Computed values

Crystal; System; Functional; Remark; E_onset (O K-edge, σ = 0.25 Mb) [eV]; Intensity-weighted mean energy of the O K-edge absorption (528–548 eV) [eV]; Photon energy at the only peak of the oxygen K-edge X-ray absorption spectrum [eV]
low-density amorphous InGaZnO4 (5.53 g/cm³); O atom (neighbours Ga at 1.84 Å (which has 4 O), In at 2.09 Å (5 O), In at 2.10 Å (4 O)), defect-free, quenched sample 3, 1 eV broadening, energy scale calibrated to ZnO's measured peak; r2SCAN with half a core hole; "such values missed their lab check; a learned potential made the glass"; 532.10; 538.53; 536.9